tetragonal Pb<sub>2</sub>Sn<sub>2</sub>SSe<sub>3</sub> (P4mm, no. 99), Bi at the Se position (Bi<sub>Se</sub>) (site 2 of 3), substitution level 1/12 / r²SCAN / a 4.283 Å / unit cell dimension c 12.34 Å / average distance from the impurity site to the 6 nearest atoms 3.127 Å / volume change per atom 1.094 %
triclinic AgSe<sub>2</sub>O<sub>5</sub> (P-1, no. 2) / rVV10 / a 5.650 Å / unit-cell parameter b 6.805 Å / unit cell dimension c 7.491 Å
rhombohedral Y<sub>4</sub>Cu<sub>2</sub>ZnGa (R-3m, no. 166) / r²SCAN / a 4.979 Å / unit cell dimension c 24.46 Å
ZrSnSe4 (Pmn21), Ti substituting for Zr, 1 in 4 / r2SCAN+D3(BJ) / a 3.766 Å / unit-cell parameter b 6.645 Å / unit cell dimension c 12.38 Å / average distance from the impurity site to the 6 nearest atoms 2.600 Å / volume change per atom -1.800 %
tetragonal Mn<sub>4</sub>CoNi<sub>15</sub> (P4/mmm, no. 123) / r²SCAN / a 3.534 Å / unit cell dimension c 17.73 Å
TiTaW2Mo4 (R-3m), Nb substituting for Ti, 25% Nb / r²SCAN / a 4.491 Å / unit cell dimension c 43.88 Å / average distance from the impurity site to the 8 nearest atoms 2.750 Å / volume change per atom 0.444 %
Ti2AlN (P63/mmc), Pb substituting for Ti, 25% Pb / r²SCAN / a 3.081 Å / unit cell dimension c 15.30 Å / average distance from the impurity site to the 3 nearest atoms 3.081 Å / volume change per atom 20.37 %
trigonal HfZrTaSe<sub>6</sub> (P3m1, no. 156), Nb at the Ta position (Nb<sub>Ta</sub>), substitution level 1/4 / r2SCAN+D3(BJ) / a 3.677 Å / unit cell dimension c 18.59 Å / average distance from the impurity site to the 6 nearest atoms 2.645 Å / volume change per atom 0.069 %
tetragonal BaTaRuAs<sub>2</sub> (I-4m2, no. 119), Sb at the As position (Sb<sub>As</sub>), substitution level 1/10 / r²SCAN / a 3.990 Å / unit cell dimension c 14.30 Å / average distance from the impurity site to the 4 nearest atoms 2.710 Å / volume change per atom 1.697 %
monoclinic La<sub>6</sub>RuTe<sub>5</sub> (C2/m, no. 12) / r²SCAN / a 7.986 Å / unit-cell parameter b 13.60 Å / unit cell dimension c 7.938 Å / calculated density 6.454 g cm⁻³ / average nearest-neighbor distance 3.047 Å / angle β between the conventional lattice vectors a and c 110.2 deg
cubic Rb<sub>2</sub>KNiF<sub>6</sub> (Fm-3m, no. 225), Ba at the Rb position (Ba<sub>Rb</sub>), substitution level 1/8 / r²SCAN (remark: doubtful: the cells may be in different spin or electronic states, so their differences needn't come from the stated change) / a 8.762 Å / average distance from the impurity site to the 12 nearest atoms 2.920 Å / volume change per atom 1.617 %
NbW (P4/nmm) / r²SCAN / a 3.214 Å / unit cell dimension c 6.518 Å / calculated density 13.65 g cm⁻³ / average nearest-neighbor distance 2.776 Å / average bond length from Nb to its 14 closest atoms 2.994 Å
monoclinic PtCuZn<sub>3</sub> (C2/c, no. 15), Cd at the Cu position (Cd<sub>Cu</sub>), substitution level 1/6 / r²SCAN / a 4.567 Å / unit-cell parameter b 13.74 Å / unit cell dimension c 4.561 Å / average distance from the impurity site to the 12 nearest atoms 2.773 Å / volume change per atom 2.280 %
trigonal Fe<sub>3</sub>Al<sub>2</sub>Si (P-3m1, no. 164), Ru at the Fe position (Ru<sub>Fe</sub>) (8-fold site), substitution level 1/27 / PBEsol / a 3.963 Å / unit cell dimension c 4.868 Å / average distance from the impurity site to the 8 nearest atoms 2.468 Å / volume change per atom 0.729 %
monoclinic Zn<sub>3</sub>Mo<sub>2</sub>O<sub>9</sub> (P2<sub>1</sub>/m, no. 11), Ti at the Zn position (Ti<sub>Zn</sub>) (site 2 of 3), substitution level 1/6 / r²SCAN / a 7.764 Å / unit-cell parameter b 7.076 Å / unit cell dimension c 8.383 Å / average distance from the impurity site to the 5 nearest atoms 1.966 Å / volume change per atom 0.255 %
Mg15Y (P-6m2) / r²SCAN / a 6.482 Å / unit cell dimension c 10.32 Å